Computed values

Q: What does optB88-vdW//rev-vdW-DF2 give for H₂O on CH₂CHCH₂-precovered Ir(211) (1.8 CH₂CHCH₂/nm²) (periodic surface cell of 1.09 square nanometres) (remark: the same calculation in rev-vdW-DF2 missed its lab check on clean surfaces)?
A: The adsorption energy (negative values indicate binding) is -0.57 eV and the ΔΔE_ads vs. clean surface (positive = weaker binding) is 0.14 eV.

Task: estimate the ωB97X-D3(BJ) result for the reaction of SiHCl(OCH₃)₂ with CH₃OH to form SiH(OCH₃)₃ and HCl in the gas phase.
Answer: Si-O bond length in the first product (bond formed by the reaction) 1.64 Å, BO_Mayer(Si–O) of the new bond in product 1 1.15, Hirshfeld charge of Si in the first product 0.50 e, d(H–Cl) of the new bond in the second product 1.28 Å and H-Cl Mayer BO (bond formed, product 2) 0.99

Task: estimate the r2SCAN+rVV10 result for the etch step (*NH)SiF2(CH3) + HF(g) + NH3(g) → *NH2 + NH3(g) + SiF3(CH3)(g) (HF breaking the last Si-N back bond, with NH3 as the proton's relay) on hydroxylated (101) face of α-cristobalite (SiO₂) bearing 4.9 Q³ silanols per nm² (lateral cell size: 1.63 nm²).
Answer: shift in the out-of-plane dipole per cell relative to the pre-step surface (positive toward vacuum, after reaction and loss of any volatile product) -0.04 e Å

Task: estimate the PBE0-D3(BJ)/SMD//B3LYP-D4 result for the aqueous cleavage of the Si-Cl bond of Si(SiH3)3-Cl (a cluster model of silicon after a halogen's etch) by F⁻ (1 further explicit water, etchant at 1 mol/L, associative path) (remark: this method missed its lab check; no saddle was found, so a constrained structure stands in for it; with so few waters the separated reactants lie too high, so the etchant seems too reactive).
Answer: G(TS1) − G(separated reactants) for Si–F formation at 25 °C 28.1 kJ/mol and Gibbs free energy change ΔG on going from the separated reactants to the second TS (Si–Cl scission) at 25 °C -53.2 kJ/mol

Task: estimate the r2SCAN on HSE06 geometries result for a magnesium dopant on a boron site in hexagonal BN (defect charge 0, spin quantum number S = 1/2, quasi-C1 symmetry, lattice fixed at experiment).
Answer: summed spin population Σρ(B) 0.02 electrons, summed spin population Σρ(Mg) 0.00 electrons and summed spin population Σρ(N) 0.98 electrons

Task: estimate the ωB97M-V//ωB97X-D3(BJ) result for the gas-phase dissociative ionization e⁻ + SnH(NMe2) → SnH + NMe2⁺ (rearranged) + 2 e⁻ (remark: not checked against measurements).
Answer: 0 K thermochemical threshold energy 8.40 eV

Q: What does LAK on r2SCAN geometries give for c-Ge (Fd-3m) containing 1.4×10²¹ O atoms per cm³ on lattice sites (3.12 at.%) (periodic array of neutral dopants, at the undoped r2SCAN lattice, site symmetry mm2, no spin-orbit coupling, conduction band edge taken at L) (remark: not checked against measurements; the host is distorted throughout the cell; another form is close in energy, and other methods may prefer it; its carriers are neither clearly free nor bound; the valence band edge is ill-defined)?
A: The shift on doping of the fourth-lowest level into which the valence band edge splits is 0.766 eV and the spectral weight of the fourth-lowest level into which the valence band edge splits is 23 %.

Task: estimate the RPBE//r2SCAN+rVV10 result for the reaction Ti(OiPr)4 → Ti(OiPr)3* + OiPr* (dissociative adsorption) on bare anatase TiO₂ (101) slab (1.16 nm² simulation cell) (remark: not checked against measurements).
Answer: binding energy before reaction (negative if bound) 0.94 eV, E_rxn (product vs. separated reactants) 0.69 eV and reaction energy relative to the separated reactants, product at the best site found 0.31 eV

Q: What does HSE06 hybrid DFT give for the complex formed by a lutetium dopant on a hafnium site and a tantalum dopant on a hafnium site in monoclinic HfO₂ in P2₁/c (most stable geometry for each charge state) (remark: not checked against measurements)?
A: The algebraically smallest eigenvalue of Pij, the elastic dipole tensor, in the 0 charge state (positive if the crystal expands) is -0.4 eV, the second-largest principal component of the elastic dipole tensor for charge state 0 (positive if the defect expands the lattice) is 1.8 eV and the largest eigenvalue of the defect force-dipole tensor at charge 0 (positive when the defect expands the lattice) is 4.2 eV.

Q: What does HISS give for an O vacancy near the interface of HfO2 on Si(001) (1.0 Å into the amorphous HfO2 from interface 2, the lower (001) face of Si against HfO2, total charge 0, reaction: the O vacancy + H2 → 2 H on its cations) (remark: one path at one site in one model; the H2 is bound to the site; may include a change elsewhere in the stack; not checked against measurements)?
A: The initial-state energy on the reaction path, measured from the bare neutral site and isolated H₂ is 0.64 eV, the apparent activation energy relative to the separated neutral site and gas-phase H₂ is 0.74 eV and the EFS relative to neutral site + H₂(g) is -0.76 eV.

Q: What does r2SCAN meta-GGA give for Ti substituting for Sc at the coincidence interface of Al3Sc(111) with N-terminated TiN(111) (substituting on the most open Sc site, one solute atom per 0.87 nm², matched at 1:4 surface cells, rotated by 0°, TiN strained by -3.4% and -3.4%) (remark: not checked against measurements; an idealized interface, with no sites tried inside the TiN)?
A: The E_seg vs. substitutional solute in bulk Al₃Sc (E_seg < 0: segregation favored) is 0.00 eV.

Q: What does r2SCAN on r2SCAN+rVV10 geometries give for a surface Cu atom (bonded to 8 Cu, and to P of the adsorbate; 0.1 Å above the adsorbate-free surface's top heavy atom) beside intact adsorbed PH3 on bare Cu(100) (coverage 0.99 per nm²)?
A: The Bader atomic charge q(Cu) in the electronic ground state is 0.04 e and the Bader charge of Cu with the core hole (hole charge included) is 0.53 e.

Task: estimate the r2SCAN meta-GGA result for an O atom (bonded to 1 In, 1 Ga and 1 Zn at 1.83 to 2.10 Å) in amorphous In-Ga-Zn oxide (In:Ga:Zn = 2:1:1) (defect-free, quenched sample 8) (remark: such values missed their lab check; a learned potential made the glass).
Answer: NQCC C_Q for ¹⁷O 5.41 MHz and EFG asymmetry parameter η 0.18

Q: What does r2SCAN ΔSCF give for an O atom (neighbours Zn at 1.95 Å (which has 5 O), In at 2.10 Å (6 O), In at 2.22 Å (5 O), In at 2.35 Å (6 O); 2.48 Å from the defect) at interstitial H (charge -1; as H on metal; nearest metals In at 1.9 Å, In at 2.0 Å, Ga at 3.0 Å, Ga at 3.2 Å and In at 3.4 Å) in amorphous In-Ga-Zn oxide (In:Ga:Zn = 2:3:1) (remark: not checked against measurements; a learned potential made the glass; the structure isn't a minimum in HSE06; usually not the lowest form at this charge; without the cell's charged background, about 0.2 eV higher per unit of positive charge)?
A: The oxygen 1s core-level binding energy minus its mean value in the film without defects is -0.51 eV.

Q: What does r2SCAN on HSE06 geometries give for the complex formed by a boron dopant on a silicon site and a nitrogen dopant on an oxygen site in zircon-type HfSiO₄ (charge +3, spin 1/2, about C1 symmetry, nucleus: B with 4 O at 1.41 to 1.62 Å, part of the defect, 2.82 Å from the atom with the most spin)?
A: The nuclear quadrupole coupling constant of ¹¹B is -2.01 MHz and the spin-up minus spin-down electron count in the atom's Voronoi cell is 0.000 electrons.

Task: estimate the ωB97M-V//r2SCAN+rVV10 result for Si₂H₆ adsorbed on Si(111) with monolayer CH₃ termination of the top Si atoms (molecular adsorbate, areal density 0.87 nm⁻²) (remark: not checked against measurements).
Answer: E_ads (negative for stable adsorption) -0.29 eV

Q: What does r2SCAN meta-GGA give for diffusion of the interstitial Cu along the Σ5 (210)[001] symmetric tilt grain boundary in rock-salt TiN (remark: not checked against measurements)?
A: The migration energy barrier in the [001] direction is 0.81 eV, the migration energy barrier in the [12̄0] direction is 4.56 eV, the minimum migration barrier over directions, relative to the bulk value is -0.39 eV and the migration barrier in the easiest direction minus the bulk's, plus the segregation energy is -7.31 eV.

Q: What does r2SCAN+rVV10 give for the band of the rock of CH3 bonded to C (mixed with the C-C stretch of CH3 bonded to C; 2 modes per cell) at the reacting site after the step N-H* + Ru(EtCp)(dmpd) → N-Ru(EtCp)* + Hdmpd (dmpd = 2,4-dimethylpentadienyl) on β-Si₃N₄(0001) surface terminated with 6.0 NH₂ and 6.0 NH per nm² (slab model with a cell area of 1.5 nm²) (remark: the product may have lower forms)?
A: The contribution of the assigned motion to the band is 37 %.

Q: What does r2SCAN+rVV10 give for the reaction Ni(NH3)2* + 2 F* → Ni vacancy + NiF2(NH3)2(g) at a top Ni atom (originally bonded to 5 F) on NiF2(110) (1.20 nm² cell) (remark: not checked against measurements; a structure isn't fully relaxed; another spin state is close in energy)?
A: The desorption energy of the volatile etch product is 5.11 eV.

Task: estimate the ωB97M-V/SMD//B3LYP-D4 with no outer waters result for aqueous [Sb(H3SiO4)(OH)5]⁻ (octahedral, singlet, ligand bound by 1 O, protonated at O ×3; ligand, in any protonation state: silicate).
Answer: energy of the highest occupied molecular orbital -10.628 eV, orbital energy of the possibly diffuse LUMO 0.323 eV, gas-to-solution transfer energy (continuum solvent model) -297.3 kJ/mol and electric dipole moment μ (centre-of-mass origin) 6.05 D

Q: What does r2SCAN+rVV10//rev-vdW-DF2 give for the cleavage of C₂H₄* into CH₂CH* and H* on the Al/Cu-terminated (101) surface of θ-phase CuAl₂ (remark: not checked against measurements)?
A: The energy of reaction with all species adsorbed separately is -0.29 eV.

Q: What does r2SCAN meta-GGA give for a Ga atom (bonded to 5 O at 1.85 to 1.99 Å) in amorphous indium gallium oxide with an atomic In:Ga ratio of 1:5 (non-defective cell, melt-quench realization 6) (remark: such values missed their lab check; a learned potential made the glass)?
A: The ⁷¹Ga quadrupole coupling constant (C_Q) is 9.3 MHz and the EFG asymmetry parameter η is 0.75.

Q: What does HSE06 hybrid DFT give for the complex formed by a substitutional nitrogen atom and a substitutional silicon atom in diamond (C) (charge 0, spin 1/2, about Cs symmetry, nucleus: C with 4 C at 1.53 to 1.54 Å, 3.72 Å from the atom with the most spin, mean of 2 alike)?
A: The ¹³C isotropic hyperfine parameter a_iso is 12.7 MHz, the dipolar part of the ¹³C hyperfine interaction, (A∥ − A_iso)/2 is 1.21 MHz, the spin-up minus spin-down electron count in the atom's Voronoi cell is 0.010 electrons, the site-projected net spin of s character (PAW sphere) is 0.002 electrons and the p contribution to the site's PAW-sphere spin magnetisation is 0.005 electrons.

Q: What does rev-vdW-DF2//r2SCAN+rVV10 give for the reaction OH* + NH3 → NH2* + H2O (surface group's replacement) on hydroxylated rutile-SnO₂(110) carrying 4.7 terminal OH nm⁻² and 4.7 bridging OH nm⁻² (1.29 nm² simulation cell) (remark: not checked against measurements; sensitive to the slab's thickness)?
A: The binding energy before reaction (negative if bound) is -0.58 eV and the energy change from separated reactants to products still adsorbed on the surface is -0.15 eV.